- CdMnSSe (Cm): SCAN (remark: doubtful: it includes the strain energy of another functional's geometry) formation energy per atom -0.81 eV per atom
- LaPb$_3$ (Pm$\bar{3}$m): GGA-PBEsol (remark: doubtful: the k-mesh, or the interpolation on it, may be too coarse) near-Fermi-level density of states (DOS, window half-width ≈ 0.2 eV) 0.613 states/eV per atom, average Fermi velocity 5.396 10⁵ m/s